{"formula": "Ca6N3HBr2", "sg": "P-3m1", "xc": "r²SCAN", "field gradient Vzz (H) [×10²¹ V/m²]": 0.007, "field gradient's asymmetry (H)": 0.00, "quadrupole coupling size (H) [MHz]": 0.0005, "highest NQR line (H) [MHz]": 0.0003, "field gradient Vzz (Br) [×10²¹ V/m²]": 10.9, "field gradient's asymmetry (Br)": 0.00}